DFT results

GGA-PBEsol gives a neutral calcium-site vacancy (V_Ca) in CaMg2S3 [Immm] (30-atom host supercell, chemical potentials taken from the elemental phases) (remark: doubtful) a formation enthalpy of 6.98 eV.
BEEF-vdW predicts that a neutral titanium-site vacancy (V_Ti) in PPt5Ti [P4/mmm] (28-atom host supercell, chemical potentials taken from the elemental phases) (remark: doubtful: it includes the strain energy of another functional's geometry) has a formation enthalpy of 1.99 eV.
r2SCAN meta-GGA predicts that a neutral hafnium-on-lead antisite (Hf_Pb) in HfO6PbSc2 [R3] (40-atom host supercell, chemical potentials taken from the elemental phases) has a formation enthalpy of -1.21 eV.
HSE06 hybrid DFT gives a neutral Br vacancy in a sheet of Cu2SnBr6 (36-atom cell, from the pure elements) (remark: doubtful: it includes the strain energy of another functional's geometry) a formation enthalpy of 1.51 eV.
AM05 gives a neutral silver-on-platinum antisite (Ag_Pt) (next to 2 Ag, 2 Hf and 8 Pt) in AgHfPt6 [P4/mmm] (32-atom host supercell, chemical potentials taken from the elemental phases) (remark: doubtful: it includes the strain energy of another functional's geometry) a formation enthalpy of 0.50 eV.
GGA-PBEsol gives a neutral germanium-site vacancy (V_Ge) (site 3 of 3) in Ge3Sc [Cmcm] (supercell of 32 atoms, under scandium-rich conditions) a formation enthalpy of 0.82 eV.
r2SCAN+rVV10 gives a neutral magnesium-site vacancy (V_Mg) (site 2 of 2) in Mg2MnO6Pb [R3] (40-atom host supercell, chemical potentials taken from the elemental phases) (remark: doubtful: it includes the strain energy of another functional's geometry) a formation enthalpy of 8.87 eV.
PET-OMAD-S (machine-learned potential) predicts that a neutral boron-site vacancy (V_B) (site 2 of 2) in B4La3 [Immm] (supercell of 35 atoms, under boron-rich conditions) has a formation enthalpy of 2.44 eV.
r2SCAN+rVV10 predicts that a neutral gallium-on-indium antisite (Ga_In) (site 2 of 4) in AsGa2In2P3 [R3m] (48-atom host supercell, chemical potentials taken from the elemental phases) (remark: doubtful: it includes the strain energy of another functional's geometry) has a formation enthalpy of -0.40 eV.
PET-OMat-S (machine-learned potential) gives a neutral arsenic-on-zirconium antisite (As_Zr) in As2HfTi2Zr [I4mm] (30-atom host supercell, chemical potentials taken from the elemental phases) a formation enthalpy of 3.18 eV.
DFT-LDA gives a neutral sulfur-site vacancy (V_S) (site 1 of 5) in Mo2S5Se5W3 [Cm] (30-atom host supercell, chemical potentials taken from the elemental phases) (remark: doubtful: it includes the strain energy of another functional's geometry) a formation enthalpy of 3.53 eV.
PET-MAD-S 1.6 (machine-learned potential) predicts that a neutral yttrium-site vacancy (V_Y) in Pd7Y [Fm-3m] (supercell of 32 atoms, under palladium-rich conditions) has a formation enthalpy of 0.87 eV.
r2SCAN+rVV10 gives a neutral Ni vacancy (9-fold site) in YNi4Ga6 [P-6m2] (33-atom cell, from the pure elements) a formation enthalpy of 0.81 eV.
r2SCAN meta-GGA gives a neutral oxygen-site vacancy (V_O) in OSiY [R-3m] (24-atom host supercell, chemical potentials taken from the elemental phases) a formation enthalpy of 6.49 eV.
r2SCAN meta-GGA predicts that a neutral tellurium-site vacancy (V_Te) (site 2 of 2) in BaSn5Te6 [C2/m] (36-atom host supercell, chemical potentials taken from the elemental phases) (remark: doubtful) has a formation enthalpy of 1.73 eV.
PET-MAD-S 1.6 (machine-learned potential) gives a neutral platinum-on-zinc antisite (Pt_Zn) (5-fold site) in GaPt4Sr2Zn3 [P-4m2] (30-atom host supercell, chemical potentials taken from the elemental phases) a formation enthalpy of 0.80 eV.
r2SCAN meta-GGA gives a neutral interstitial hydrogen atom (H_i) in Cd3MgO6Zn2 [Cm] (24-atom host supercell, chemical potentials taken from the elemental phases) a formation enthalpy of 0.34 eV.
optB86b-vdW predicts that a neutral ruthenium-site vacancy (V_Ru) in ordered RuCl2.5I0.5 [Amm2] (32-atom host supercell, chemical potentials taken from the elemental phases) (remark: doubtful: it includes the strain energy of another functional's geometry) has a formation enthalpy of 1.51 eV.
r2SCAN meta-GGA predicts that a neutral cobalt-site vacancy (V_Co) (site 2 of 4) in Co8Sc3Zr [R3m] (36-atom host supercell, chemical potentials taken from the elemental phases) has a formation enthalpy of 1.85 eV.
r2SCAN meta-GGA gives a neutral Cu vacancy (site 1 of 2) in AgCu4F8 [C2/m] (26-atom cell, from the pure elements) (remark: doubtful) a formation enthalpy of 0.52 eV.
GGA-PBEsol gives a neutral zinc-site vacancy (V_Zn) (next to 10 Zn) in PdZn11Zr [P-1] (26-atom host supercell, chemical potentials taken from the elemental phases) a formation enthalpy of 0.78 eV.
optB88-vdW gives a neutral fluorine self-interstitial (F_i) in F2OSb2Sr2Zr2 [I4/mmm] (36-atom host supercell, chemical potentials taken from the elemental phases) (remark: doubtful: it includes the strain energy of another functional's geometry) a formation enthalpy of -3.74 eV.
r2SCAN+D3(BJ)-ATM gives a neutral interstitial copper atom (Cu_i) in MgO8Pt3 [R-3m] (48-atom host supercell, chemical potentials taken from the elemental phases) a formation enthalpy of -1.89 eV.
r2SCAN meta-GGA gives a neutral iron-on-iridium antisite (Fe_Ir) in Fe3Ir [Fm-3m] (supercell of 32 atoms, under iridium-rich conditions) a formation enthalpy of 0.66 eV.